First-principles data

HSE06 run on an O vacancy with added NH near the interface of amorphous SiO2 on amorphous InGaZnO4, 1.3 Å into the amorphous InGaZnO4 from interface 1 (remark: one site in one model; a metastable level; the glass itself may hold the carrier; includes a wider rearrangement of the stack; this method missed its lab check) finished: Et − Ev (+1/0), a-InGaZnO4 = 0.91 eV